Calculated properties

Task: estimate the DFT (r2SCAN) result for Hf solute at the Σ7(21-30)[0001] STGB in hcp Ru (Ru substitutional site, 2.7 Å off the boundary plane, 1 solute/0.61 nm²) (remark: this method missed its lab check).
Answer: E_seg relative to a substitutional site in bulk Ru (negative if bound) -1.06 eV